Calculated properties

1. KCuTe (P-6m2): r2SCAN+rVV10 conduction-band effective mass parallel to the ab plane 0.15 mₑ, electron mass parallel to the c-axis 0.48 mₑ
2. triclinic O2PbF5 (P-1, triclinic): r2SCAN+rVV10 electron m* at 20° relative to [11−1] 8.4 mₑ, electron m* at 20° relative to [011] 18 mₑ
3. rhombohedral Tl2LiAsBr6 (R-3, rhombohedral): r2SCAN+rVV10 conduction-band effective mass parallel to the ab plane 0.87 mₑ, electron mass parallel to the c-axis 0.48 mₑ
4. Cs3Sc2As3 (P21/m): r2SCAN+rVV10 b-axis electron effective mass 1.0 mₑ, effective mass mn* for electrons 2° away from the a axis 2.6 mₑ